Simulation summary

TASK run on calcium thioaluminate (I422), -1.6% uniaxial strain along [100] finished: me* = 0.54 m_e
r²SCAN run on titanium disilicide (Cmmm) (remark: doubtful: it includes the strain energy of another functional's geometry) finished: E_form = -0.41 eV/atom; vs experiment: TiSi2 (Fddd): formation enthalpy -42.9 kcal/mol (298 K)
rVV10 run on oxygen (Cmcm), started as P-1 finished: Voigt–Reuss–Hill shear modulus = 6.65 GPa, E_Hill = 17.68 GPa, E − E(Cmcm) = 0.00 meV per atom, isotropic Poisson ratio (VRH) = 0.330
EAM (force field) run on intermetallic Fe2Pd2Ni3 (C2/m), +0.8% biaxial strain in the (001) plane finished: strain-induced change in total energy = 0.785 meV per atom, average in-plane stress (tensile positive) = 1.242 GPa